We ran r²SCAN on a (100)-oriented Sc₂Mg₂CuAgAu₂ surface [P4̄m2, No. 115] (terminated by ScMgCuAu over ScMgAgAu) and found that its vacuum work function is 3.71 eV.

We ran HSE on a magnesium interstitial defect (Mgᵢ) in t-ZrO₂ (remark: further charges may be stable) and found that its full width at half maximum of the emission band at 300 K for hole capture at charge +1 is 0.66 eV.

When a random substitutional alloy of Mo(S₀.₈₈₅₅Se₀.₁₁₄₅)₂ [R3m, No. 160] is calculated with r2SCAN+rVV10, the average first-neighbour Mo–S interatomic distance is 2.40 Å and the average first-neighbour Mo–Se interatomic distance is 2.52 Å.

We ran r²SCAN on a (112̄0)-oriented wurtzite MnSe surface (terminated by MnSe over MnSe, from the bulk band edges) and found that its electron affinity is 3.63 eV.

When beryllium substituting for boron (Be_B) in Sr₇Hf(BO₃)₆ [R3̄, No. 148] is calculated with r2SCAN with HSE06 band edges, the transition level ε(+/0) measured from the VBM is 0.64 eV, the donor ionization energy (+/0) is 5.49 eV, the acceptor ionization energy (0/-) is 1.49 eV and the transition level ε(0/-) measured down from the CBM is 4.64 eV.

When a (103)-oriented Ba₂YFe₃O₈ surface [P4/mmm, No. 123] (terminated by half a plane of O over O and O, from the bulk band edges) is calculated with r2SCAN+U, the electron affinity is 3.23 eV.

We ran HSE on FePdCl₅ [C2/c, No. 15] and found that its calculated Eg (monolayer) is 2.59 eV.

When the (130) surface of SrY2O4 [Cmcm] (ending in SrO over 2 O, from the bulk band edges) is calculated with HSE, the IP is 5.31 eV.